DFT results

DFT-HSE06 gives YAP (AlO$_3$Y) a calculated band gap E$_g$ of 7.36 eV.

r2SCAN+U predicts that monoclinic Al$_4$Ge$_2$Mn$_{13}$O$_{28}$Sb$_2$ (C2/m, no. 12) has an energy to create one oxygen vacancy on a crystal facet of 4.24 eV.

DFT-r2SCAN predicts that the MAB phase AlB$_2$Mn$_2$ (010) surface (Cmmm, no. 65) has a surface energy of 1.92 J/m².

DFT-PBEsol gives tetragonal Ge$_{10}$Sc$_{11}$ (I4/mmm, no. 139) a bulk modulus K of 93 GPa.

RPBE predicts that the (10-10) surface of Sm3Hg5In (P63/mcm) has a DFT (RPBE) adsorption energy for H* of -0.28 eV.

r2SCAN+rVV10 predicts that trigonal Al$_3$O$_2$Sc$_9$ (P$\bar{3}$m1, no. 164) has a formation energy of -1.21 eV per atom.

r2SCANh predicts that cubic CoO (Fm$\bar{3}$m, no. 225) has a formation energy of -1.38 eV per atom. Experiment gives it a formation enthalpy of -237.9 kJ/mol, or -1.233 eV/atom (cubic, 298.15 K).

DFT-r2SCAN gives tetragonal AlCuHg$_2$S$_4$ (I$\bar{4}$, no. 82) a formation energy of -0.59 eV per atom.

DFT-r2SCAN predicts that the orthorhombic BHf$_3$N$_2$ (010) surface (Immm, no. 71) has an adsorption energy of intact N$_2$ (r²SCAN) of -0.57 eV.

DFT-r2SCAN gives orthorhombic Ag$_7$Li$_3$Sn$_2$ (Fmmm, no. 69) a bulk modulus K of 71 GPa.

r2SCAN+rVV10 gives Sc9O5Te5 (P4/n) a bulk modulus K of 87 GPa.

r2SCAN+U (on a learned potential's structures, which DFT didn't relax again where its forces were small, with any size correction from that potential's own relaxations) predicts that triclinic Co$_3$Ga$_4$O$_{24}$P$_6$ (P$\bar{1}$, no. 2) (ion: Cu, by: interstitial, directions: 1) has a migration energy E$_m$ of Cu_i along the easiest route of 1.719 eV.

RPBE gives the (110) surface of MoSi2-type Ti2Pd (I4/mmm) a DFT (RPBE) adsorption energy for C* of 0.11 eV.

DFT-r2SCAN gives the tetragonal Pd$_4$Si$_2$Y (211) surface (P4$_2$/mnm, no. 136) a surface energy of 1.46 J/m².

DFT-HSE06 gives monoclinic Cd$_2$Hg$_2$Se$_5$Zn (C2, no. 5) a calculated band gap E$_g$ of 0.90 eV.

DFT-HSE06 gives orthorhombic BaCoNd$_2$O$_5$ (Immm, no. 71) (remark: 4f levels left out) a calculated E$_g$^dir of 2.98 eV.